Simulation summary

(101)[010] symmetric tilt boundary of a θ-CuAl₂ bicrystal with oxygen in interstitial boundary sites, 4.34 at/nm² of solute; DFT (r2SCAN) (remark: a lower structure of the clean boundary exists); nearest-neighbor O-Al distance (shortest) 1.81 angstrom; expansion normal to the boundary relative to the clean boundary 0.02 angstrom
tetragonal TiAl (#123), O diffusing interstitially, at the top of the highest barrier on the 3D diffusion pathway, 2 Al and 2 Ti neighboring O; DFT (r2SCAN) (remark: run without spin, though r2SCAN would give the crystal moments); shortest O-Al interatomic distance 1.75 angstrom; shortest O-Ti interatomic distance 1.95 angstrom; distance from O to the nearest ideal Al lattice site 1.42 angstrom; oxygen hopping distance 1.67 angstrom
O interstitial at the asymmetric Σ75 (3 4̄ 0)/(2 1̄1 10) GB (θ = 52.2°) in CsCl-structured NiAl, site ranked 128 of 141 by stability with a machine-learned interatomic potential (1 = most stable), 0.81 solute atoms/nm²; DFT (r2SCAN) (remark: may depend on the cell's size); nearest-neighbor O-Al distance (shortest) 1.76 angstrom; volume of the O solute's Voronoi cell 8.7 Å^3
Al (Fm-3m), Mg-O pair (Mg on Al's site and interstitial O), 108-site supercell, 4.39 Å apart, sharing 1 host neighbour, O beside 4 Al; DFT (r2SCAN); shortest O-Al interatomic distance 1.87 angstrom